Simulation summary

Within rVV10, ZrNbSe3Te (space group Pm) (under biaxial strain of +3% in the (001) plane) is found to have a calculated band gap of 0.0 eV.